Simulation summary

formula; symmetry; case; theory; mean ε_trans [%]
rhombohedral Sb; -; -2% uniaxial deformation along [11-20]; GGA-PBEsol; 0.721
Nb1 Te4 W1; P-6m2; +3.6% uniaxial deformation along [1-100]; rev-vdW-DF2; -0.855
1T-PtSe2; P-3m1; -2% uniaxial strain along [1-100]; PBE+D3(BJ); 0.819
C1 N4 Ti4 V1; R3m; -1% uniaxial deformation along [0001]; GGA-PBE; 0.252
Co2 Gd1 Si2; I4/mmm; +1.2% uniaxial deformation along [001]; GGA-PBE; -0.324
Al1 Ga2 P3; P3m1; -1% uniaxial deformation along [0001]; GGA-PBEsol; 0.202
Al1 N1; -; +1.2% uniaxial deformation along [0001]; GGA-PBEsol; -0.237
BaSrHgAs2; P3m1; +4.5% uniaxial strain along [1-100]; GGA-PBEsol; -1.638
O3 Sc2; R-3c; +2% uniaxial deformation along [0001]; GGA-PBEsol; -0.494
Nb7Co6 mu phase; -; -1% uniaxial deformation along [0001]; GGA-PBEsol; 0.307
C1 Mo1 N2 Ti2; P-3m1; +1.6% uniaxial deformation along [1-100]; r²SCAN; -0.404
hexagonal Laves phase HfFe2; -; +0.75% uniaxial deformation along [0001]; GGA-PBE; -0.198
Ir1 Ru5; P-6m2; +2.4% uniaxial deformation along [1-100]; GGA-PBEsol; -0.527
Ge1 O8 Si1 Zn4; I-4; -0.75% uniaxial deformation along [001]; GGA-PBEsol; 0.337
Ga1 Se1 Te1 Tl1; P-6m2; -1.5% uniaxial deformation along [1-100]; PBE+D3(BJ); 0.592
Si2GeSn; R3m; +0.8% uniaxial strain along [1-100]; r²SCAN; -0.157